DFT results

Formula & Space group & Case & Method & Theoretical density [g/cc] & DOS at the Fermi level [per eV per atom] & measured \\
\hline
CdP2 & P63/mmc, No. 194 & non-spin-polarized & optB86b-vdW & 4.50 & 0.111 & CdP2 (tetragonal): density 4.19 g/cm³ \\